When Fe2AlB2 MAB phase (uniaxial strain ε = +3.6% along [100]) is calculated with DFT (r2SCAN), the longest distance from B to its first shell of neighbours is 1.770 Å and the mean transverse strain is -0.839 %.
We ran DFT (r2SCAN) on Heusler Co2FeIn and found that its density of states within about 0.2 eV of the Fermi level is 0.673 states/eV per atom, its mean Fermi velocity is 3.611 10⁵ m/s, its spin polarisation near the Fermi level is -49.23 %, its shear modulus (Hill average) is 73.84 GPa, its Young's modulus (Hill average) is 192.3 GPa and its elastic constant C11 is 220.5 GPa.
When AgCuAl2S4 (I-42m) (+0.5% biaxial strain in the (001) plane) is calculated with SCAN, the electron effective mass is 0.24 m_e.
We ran GFN1-xTB (tight binding) on Si5Ge3C2 (No. 8) (at 3 GPa) and found that its theoretical band gap is 0.00 eV.
When FeCo4Pd (No. 156) is calculated with EAM (force field), the volume is 11.9 Å³/atom.
We ran SevenNet-0 (machine-learned potential) on CuLi2InF6 (No. 146) and found that its elastic constant C44 is 9.14 GPa, its Poisson's ratio (Hill average) is 0.368, its longitudinal speed of sound in a polycrystal is 3.892 km/s, its transverse speed of sound in a polycrystal is 1.776 km/s and its elastic Debye temperature is 261.4 K.
When C4H12I4N2 (No. 2) (at 3 GPa) is calculated with G0W0+BSE, the binding energy of the lowest direct exciton is 0.925 eV, the energy of the lowest bright exciton is 2.881 eV and the refractive index at 589 nm with excitons is 2.337.
When InVO4 (Cmcm) (at 10 GPa) is calculated with DFT (r2SCAN), the theoretical band gap is 3.39 eV.
We ran DFT (r2SCAN) on Zr3Fe2Cu (No. 65) and found that its theoretical band gap is 0.00 eV.
When Ag2CdGeSe3Te (No. 8) (uniaxial strain ε = +1% along [100]) is calculated with DFT (r2SCAN), the energy relative to the unstrained cell is 0.369 meV/atom and the uniaxial stress, positive in tension is 0.447 GPa.
We ran r2SCAN+rVV10 on CoIn2 (Fddd) (at 10 GPa) and found that its density of states within about 0.4 eV of the Fermi level is 0.798 states/eV per atom.
When FrLiHgTe2 (No. 119) is calculated with hybrid DFT (HSE06), the volume is 35.1 Å³/atom.